According to HSE06, CdGa4Bi4O [R3m, rhombohedral] has a density of states within about 0.2 eV of the Fermi level of 0.050 states/eV per atom. At the r2SCAN+D3(BJ)-ATM level, CsAuF4 [Immm, orthorhombic] shows a static dielectric constant of 5.1.